Computed values

Y3Si6N11 (P4bm, No. 100), +2% uniaxial strain along [001], other dimensions held by MACE-MPA-0+D3(BJ) (machine-learned potential) -> energy relative to the unstrained structure 4.385 meV atom⁻¹, uniaxial tensile stress (negative in compression) 5.867 GPa
GeSi2O6 (C2, No. 5), +2.4% uniaxial strain along [001], other dimensions held by MACE-MPA-0 (machine-learned potential) -> energy relative to the unstrained structure 2.474 meV atom⁻¹, uniaxial tensile stress (negative in compression) 2.381 GPa
VReSe2S2, sheet, +1% uniaxial strain in its plane, at right angles to a shortest lattice vector, other dimensions held by PET-OMAD-S+D3(BJ) (machine-learned potential) -> energy relative to the unstrained structure 1.088 meV atom⁻¹, uniaxial stress (tension positive) 1.161 N/m
SnGe2SiO8 (Cmmm, No. 65), -1.5% uniaxial strain along [100] by DFT (LDA) -> energy relative to the unstrained structure 3.037 meV atom⁻¹, uniaxial tensile stress (negative in compression) -6.893 GPa